When diffusion of the pair of substitutional Cl and a vacancy on Ni sites along the (101) twin boundary in MnP-type NiSi is calculated with r2SCAN meta-GGA (remark: not checked against measurements; the defect's lowest form includes an antisite, and might come apart), the segregation energy from the same defect in bulk NiSi (negative if bound) is -2.52 eV.